Calculated properties

When outward diffusion of O at the stepped Rh(211) surface (1.4 O atoms/nm², from its most stable site 2.15 to 4.3 Å deep to that up to 2.15 Å deep) is calculated with rev-vdW-DF2 (remark: not checked against measurements; not the effective barrier, as the route passes a lower minimum that would trap the atom), the E_TS − E_IS without zero-point energy is 1.24 eV.
We ran RPBE on rescaled rev-vdW-DF2 geometries on O penetration into CoAl(110) (Al/Co termination) (the most weakly bound atom of an adsorbed layer of 4.4 O atoms/nm² (3 per cell), with the others left on the surface, from its most stable site up to 2.15 Å deep to that 2.15 to 4.3 Å deep) (remark: not checked against measurements; not the effective barrier, as the route passes a lower minimum that would trap the atom) and found that its E_TS − E_IS without zero-point energy is 1.36 eV.
When inward diffusion of O at the Pd(111) surface (1.7 O atoms/nm², from its most stable site up to 2.15 Å deep to that 2.15 to 4.3 Å deep) is calculated with BEEF-vdW on rescaled rev-vdW-DF2 geometries (remark: not checked against measurements; not the effective barrier, as the route passes a lower minimum that would trap the atom), the E_TS − E_IS without zero-point energy is 0.95 eV.
We ran RPBE on rescaled rev-vdW-DF2 geometries on S diffusion toward the bulk at the Si-terminated TaSi2(10-12) surface (1.0 S atoms/nm², from its most stable site up to 2.15 Å deep to that 2.15 to 4.3 Å deep) (remark: not checked against measurements; a host atom moved far off its site; metastable, as a structure with a displaced host atom lies over 1 eV lower; the saddle leads to a state with a displaced host atom; not the effective barrier, as the route passes a lower minimum that would trap the atom) and found that its E_TS − E_IS without zero-point energy is 1.08 eV.